DFT results

compound; symmetry; system; theory; result
layered lithium niobite; -; biaxially strained by -1% in the (10-10) plane; DFT-r2SCAN; "strain energy per atom 2.249 meV per atom; average in-plane stress (tensile positive) -3.861 GPa"
Sr3S2Te; P-3m1, #164; -; DFT-PBEsol; computed minimum direct energy gap 1.986 eV
Ba2SH2; P-3m1, #164; -; DFT-r2SCAN; E_f -1.33 eV per atom
Li2MnSnSe4; I-4, #82; -; SCAN; largest atomic spin magnetic moment 4.391 μ_B